Simulation summary

- CsSbBr6 (space group R-3): hybrid DFT (HSE06) enthalpy of formation -0.93 eV per atom
- Al2Se2Te (space group I41md), uniaxial strain ε = -4.5% along [100]: DFT (r2SCAN) theoretical band gap 2.76 eV
- yuanjiangite (SnAu), uniaxial strain ε = +1% along [0001]: GAM theoretical band gap 0.00 eV [observed: unstrained SnAu (B8_1, P63/mmc): band gap = 0 eV (a metal, no gap)]
- CuInSiTe4 (space group I-4): v2-sregTM harmonic mean of the directional hole effective masses 0.283 m_e
- HfNb3N4 (space group Pmmm): DFT (r2SCAN) D(E) averaged from about 0.2 eV below to about 0.2 eV above EF 0.441 states/eV per atom
- Pt2NaS3 (space group R-3m): DFT (PBEsol) (remark: doubtful) relative permittivity εr (electronic contribution, averaged over directions) 9.777, polarization-averaged long-wavelength refractive index 3.127
- Al2ZnPtY (space group I4mm): hybrid DFT (HSE06) theoretical band gap 0.00 eV
- GaBiSeO6 (space group P312): DFT (PBEsol) low-frequency dielectric constant 28.0
- MgSnSSe (space group P-4m2): evGW0@r2SCAN theoretical band gap 1.14 eV
- PbCdSe2 (space group Pmc21): hybrid DFT (HSE06) (remark: doubtful: it includes the strain energy of another functional's geometry) enthalpy of formation -0.59 eV per atom
- Al2NiCu2Zr3Mg (space group Amm2): r2SCAN+SOC volume 16.8 Å³/atom
- AuAg5Ti2 (space group Cmmm): DFT (LDA) D(E) averaged from about 0.4 eV below to about 0.4 eV above EF 1.050 states/eV per atom, spin polarisation near the Fermi level 8.49 %, largest local spin magnetic moment μ_spin 0.357 μ_B
- NbAlBa2O6 (space group Fm-3m), uniaxial strain ε = +1% along [111]: hybrid DFT (HSE06) theoretical minimum vertical band gap 4.421 eV
- BaCF (space group C2/m), -1.2% biaxial strain in the (001) plane: hybrid DFT (HSE06) theoretical minimum vertical band gap 4.827 eV
- K2PBr5 (space group I4mm): DFT (PBEsol) (remark: without LO-TO splitting) maximum zone-center phonon frequency (no LO-TO splitting) 383 cm-1
- CsGeSbI6 (space group P312): DFT (LDA) (remark: doubtful: it relaxed to a cell whose proportions differ from the given one's by over 8%) enthalpy of formation -0.93 eV per atom
- Zn3Ag2 (space group R-3m): hybrid DFT (HSE06) enthalpy of formation -0.05 eV per atom
- Nb3SeS8 (space group C2/m): DFT (r2SCAN) D(E) averaged from about 0.4 eV below to about 0.4 eV above EF 0.537 states/eV per atom
- ScAgMgTe3 (space group Cm): hybrid DFT (HSE06) (remark: without LO-TO splitting) maximum zone-center phonon frequency (no LO-TO splitting) 257 cm-1
- SnGeSi4 (space group P3m1), at 2 GPa: DFT (r2SCAN) length of lattice vector a 3.970 Å, c 9.770 Å, mass density 3.782 g/cm³, avg. NN distance rNN 2.392 Å, shortest Si–X distance (X in the first shell) 2.326 Å, longest Si bond length in the first coordination shell 2.569 Å
- ordered Ta0.5Nb0.5W3 (space group Cmmm): PET-OMat-S (machine-learned potential) (remark: without LO-TO splitting) maximum zone-center phonon frequency (no LO-TO splitting) 254 cm-1
- Sr2CN2F2 (space group P-3m1): SevenNet-l3i5 (machine-learned potential) volume 17.4 Å³/atom
- Ga2CaAs2O7 (space group R32): DFT (r2SCAN) conduction-band effective mass 1.52 m_e
- La3In2Ga (space group P-3m1): optB88-vdW (remark: doubtful: it includes the strain energy of another functional's geometry) enthalpy of formation -0.54 eV per atom